## LiOsCl6 (C2/m, No. 12)
r2SCAN+rVV10 results
Os spin moment magnitude (with SOC): 1.51 μ_B

## Au7In2SnBi2 (C2/m, No. 12), 119Sn Mössbauer spectroscopy
r2SCAN meta-GGA results
Sn isomer shift relative to CaSnO3 or SnO2: 2.38 mm/s
Sn Mössbauer ΔEQ: -0.62 mm/s
principal EFG component Vzz at the Sn site: 6.70 ×10²¹ V/m²
η of the EFG at Sn: 0.83

## Cs3La2ScSe6 (C2/m)
r2SCAN+rVV10 results
effective mass of electrons: 0.62 m_0

## Ba2AuIn2 (C2/m)
r2SCAN meta-GGA results
total DOS at the Fermi energy calculated with SOC: 0.74 per eV per atom

## TiCoIn (P-62m, No. 189)
r2SCAN meta-GGA results
In 5p PDOS per atom integrated over occupied states: 2.6
band center ε_5p − EF of occupied In states: -2.93 eV

## RaNb5O8 (P4/m, No. 83)
r2SCAN meta-GGA results
atomic volume: 13.1 Å3/atom

## NaAlSeS (Cc, No. 9)
r2SCAN + spin-orbit coupling results
valence-band spin splitting: 42 meV
VB spin-splitting coefficient α: 0.26 eV Å
SOC-induced conduction-band spin splitting: 0.00 meV

## ScAuIn2 (P4/mmm, No. 123)
r2SCAN meta-GGA results
hyperbolic bandwidth: 0.00 eV
average interband dielectric loss factor ε″ over the 800–2500 nm band: 29

## CaAg2Zn3 (P6/mmm, No. 191)
r2SCAN meta-GGA results
Bader volume averaged over Ca sites: 14.4 Å^3
Bader volume averaged over Ag sites: 21.1 Å^3
Bader volume averaged over Zn sites: 18.0 Å^3

## YTa2CrC4 (Cmcm, No. 63)
r2SCAN meta-GGA results
shear modulus: 124 GPa
E-modulus: 317 GPa
Poisson ratio: 0.28
density: 9.45 g/cm3
modulus of hydrostatic compression: 235 GPa
universal anisotropic index: 0.57

## NiPdAl2 (P4/mmm, No. 123)
r2SCAN meta-GGA results
CIELAB lightness L*: 61
redness (a*): 13
b* coordinate in CIELAB colour space: -17
metric chroma C*ab: 21

## In7Ga2Bi2 (C2/m)
r2SCAN meta-GGA results
total DOS at the Fermi energy calculated with SOC: 0.43 per eV per atom

## K11LiMn4O16 (I-42m)
r2SCAN+U results
hole effective mass in the ab plane: 33 m_0
hole effective mass along the c axis: 7.9 m_0

## ScRh3Ge2 (P63/mmc, No. 194)
r2SCAN meta-GGA results
CIELAB lightness L*: 73
redness (a*): 3
b* coordinate in CIELAB colour space: 1
metric chroma C*ab: 3

## AgRh(SO4)2 (C2/m, No. 12)
r2SCAN meta-GGA results
E(VB) − E(VB−1): 0.36 eV

## Rb3Li2NpCl9 (P-3m1, No. 164)
r2SCAN+U results
minimum lithium–chlorine bond distance d_min: 2.34 Å
minimum neptunium–chlorine bond distance d_min: 2.60 Å
minimum rubidium–chlorine bond distance d_min: 3.37 Å